Calculated properties

- low-density a-InGaZnO$_{4}$ (ρ = 5.53 g/cm³), O atom (bonded to 1 In, 1 Ga and 1 Zn; to 1 In, 1 Ga and 2 Zn without the defect; 1.59 Å from the defect) at interstitial H (charge -1; as a hydroxyl; nearest metals Zn at 2.4 Å, Zn at 2.5 Å, Zn at 2.7 Å, In at 3.2 Å and Ga at 3.3 Å): HSE06 on r2SCAN geometries (remark: such values missed their lab check; a learned potential made the glass; it may ionize in a larger cell; metals trap two of the electrons, and in HSE06 such forms are almost never as stable as charge +1; includes a lasting rearrangement of the glass) NQCC C_Q for ¹⁷O -2.64 MHz